Calculated properties

Task: estimate the PBE result for PtAg₂O₂ (R3̄m) (at the lattice parameters of Ag₂NiO₂).
Answer: average DOS within approximately ±0.2 eV of the Fermi level 0.372 states/eV per atom

Task: estimate the LDA result for TaZrC₂ (R3̄m) (+1.5% shear deformation between [11̄00] and [0001]).
Answer: average DOS within approximately ±0.2 eV of the Fermi level 0.283 states/eV per atom, average vF 7.158 10⁵ m/s, E(ε) − E(0) 2.076 meV per atom and tangential stress 3.744 GPa

Task: estimate the r2SCAN result for tetragonal rutile VO₂ (biaxial ε∥ = +0.5%, (001) plane) (remark: doubtful).
Answer: average DOS within approximately ±0.2 eV of the Fermi level 0.840 states/eV per atom, E(ε) − E(0) 0.512 meV per atom and average in-plane stress (σxx + σyy)/2 (tensile > 0) 2.239 GPa

Q: What does AM05 give for Mo₂Ta (I4/mmm) (at the lattice parameters of WMo₂)?
A: The average DOS within approximately ±0.2 eV of the Fermi level is 0.411 states/eV per atom.

Task: estimate the r²SCAN+D3(BJ) result for AlB₃N₃Sb (Pmm2) (remark: doubtful).
Answer: average DOS within approximately ±0.2 eV of the Fermi level 0.170 states/eV per atom

Task: estimate the PBEsol result for Al₃Nb (I4/mmm).
Answer: average DOS within approximately ±0.2 eV of the Fermi level 0.351 states/eV per atom

Q: What does LDA give for CuBaP (P6₃/mmc)?
A: The average DOS within approximately ±0.2 eV of the Fermi level is 0.168 states/eV per atom.

Q: What does PBE+D3(BJ) give for SnSeTe (P3m1)?
A: The average DOS within approximately ±0.2 eV of the Fermi level is 0.513 states/eV per atom and the average vF is 7.026 10⁵ m/s.

Task: estimate the r2SCAN result for Cu₂Ir (I4/mmm).
Answer: average DOS within approximately ±0.2 eV of the Fermi level 0.851 states/eV per atom and average vF 3.933 10⁵ m/s

Task: estimate the r2SCAN result for ε-TaN (P6̄2m) (+1.5% equibiaxial strain in (101̄0), other strain components zero).
Answer: average DOS within approximately ±0.2 eV of the Fermi level 0.090 states/eV per atom and average in-plane stress (σxx + σyy)/2 (tensile > 0) 11.11 GPa

Task: estimate the AM05 result for Hf₃Ge₂ (P6₃/mmc).
Answer: average DOS within approximately ±0.2 eV of the Fermi level 0.696 states/eV per atom

Task: estimate the PBEsol result for Pd₂Co₃Ge₂Si₃ (Cmmm).
Answer: average DOS within approximately ±0.2 eV of the Fermi level 0.528 states/eV per atom

Task: estimate the PBE result for VW₂HfN₂ (P4mm) (under 8 GPa).
Answer: average DOS within approximately ±0.2 eV of the Fermi level 0.397 states/eV per atom

Task: estimate the PBE result for Pt₂Co₃Fe₅ (R3̄m).
Answer: average DOS within approximately ±0.2 eV of the Fermi level 1.171 states/eV per atom, spin polarization ratio near the Fermi energy -74.44 % and maximum spin magnetic moment on a single atom 2.908 μ_B

Task: estimate the PBE result for MoGePt (I4mm) (remark: doubtful).
Answer: average DOS within approximately ±0.2 eV of the Fermi level 0.202 states/eV per atom

Q: What does MS2 give for InAg (P6̄m2)?
A: The average DOS within approximately ±0.2 eV of the Fermi level is 0.267 states/eV per atom.